First-principles data

Crystal, Case, Theory, Remark, Isotropic ⁶⁹Ga hyperfine coupling a [MHz], Axial ⁶⁹Ga hyperfine coupling b (A∥ = a + 2b) [MHz]
hexagonal GaN, "indium-manganese pair (InGa–MnGa), charge -1, spin 5/2, about Cs symmetry, nucleus: Ga with 4 N at 1.91 to 1.96 Å, 3.23 Å from the atom with the most spin, mean of 2 alike", r²SCAN on HSE06 geometries, the isotropic part lacks core polarization; in a test radical the isotropic part was over 25% off the all-electron value, 10.9, 0.62